Simulation summary

DFT-HSE06 predicts that BSe (Fm-3m) has a calculated band-gap energy of 0.00 eV. DFT-PBEsol gives HgBaRbSb (F-43m) a calculated band-gap energy of 0.76 eV. DFT-HSE06 gives BiCoTe (Pmn2_1) a calculated band-gap energy of 0.00 eV. DFT (LDA) predicts that MgSc2GeO6 (R3) has a calculated band-gap energy of 4.52 eV. DFT-HSE06 gives Pt3YGe (P4mm) a calculated band-gap energy of 0.00 eV. r²SCAN+rVV10 predicts that In2S2Te (R3m) has a calculated band-gap energy of 0.00 eV. SOGGA11-X predicts that GeSi3 (P-6m2) (-3% biaxial strain in the (0001) plane) has a calculated band-gap energy of 2.55 eV. HISS gives PbTiSr2O6 (C2/m) a calculated band-gap energy of 4.13 eV. DFT-r2SCAN predicts that Ga2LaSi2 (P-3m1) has a calculated band-gap energy of 0.00 eV. DFT-HSE06 predicts that orthorhombic GeS (Pnma) (+1.5% shear strain between [010] and [100]) has a calculated band-gap energy of 1.75 eV. In the lab, unstrained GeS (Pnma) shows a band gap of 1.65 eV. vdW-DF3-opt1 predicts that Rh2Re (Cmcm) (at 7.5 GPa) has a calculated band-gap energy of 0.00 eV. DFT-HSE06 predicts that CdZn3Se2Te2 (R3m) (+2.25% uniaxial strain along [11-20]) has a calculated band-gap energy of 0.84 eV. DFT-HSE06 predicts that BiNi2PTe2 (Pm) has a calculated band-gap energy of 0.00 eV. HSE06+D3(BJ) predicts that Al2B (P6_3/mmc) has a calculated band-gap energy of 0.00 eV. LAK gives AgAuHf (I4mm) a calculated band-gap energy of 0.00 eV. SCAN gives GaInPSb (Pmm2) (+1.5% uniaxial strain along [100]) (remark: doubtful: the gap is so narrow that the bands may be crossed or inverted) a calculated band-gap energy of 0.04 eV.